compound  symmetry  case  theory  remark  surface energy σ [J/m²]
Sc$_4$ZrN$_4$  I4/m  (001) facet, 8.9 Å slab  hybrid DFT (HSE06)  doubtful: it includes the strain energy of another functional's geometry  1.32
ordered Hf$_{0.5}$Ti$_{1.5}$Cu  P4mm  (110) facet, 4.2 Å slab  r²SCAN+SOC  doubtful: it includes the strain energy of another functional's geometry  2.04
BaPt$_4$Al$_4$  I4/m  (100) facet, 8.7 Å slab  r²SCAN+SOC  -  1.31
BeAg2SnS4  I-4  (100)-oriented surface, 11.3 Å slab  PET-MAD-S 1.6 (machine-learned potential)  -  0.78